Computed values

α-cristobalite SiO2(101) with 4.9 single silanols per nm², reaction O-Mn(iPr-amd)* + H2O → O-Mn(OH)* + HiPr-amd (co-reactant's ligand exchange; following O-H* + Mn(iPr-amd)2 → O-Mn(iPr-amd)* + HiPr-amd; the grafted Mn is bonded to one O and one OH of the surface; iPr-amd = N,N'-diisopropylacetamidinato), 1.63 nm² cell by HSE06-D3(BJ)//r2SCAN+rVV10 (remark: r2SCAN+rVV10 missed its lab check on barriers; a higher saddle may lie on the way; a lower path may exist; the saddle may be that of another motion) => E_a from the adsorbed state 0.63 eV, TS energy vs. separated reactants -0.15 eV, E_a,rev (from adsorbed products) 0.88 eV, ΔE‡_overall, largest rise from any state to a subsequent one, desorption step included 1.73 eV
O transport along the Σ9 (114)[1-10] symmetric tilt GB in bcc W by RPBE (remark: the same calculation in r2SCAN missed its lab check) => oxygen interstitial migration energy in the [1-10] direction 0.87 eV, oxygen interstitial migration energy in the [22-1] direction 2.88 eV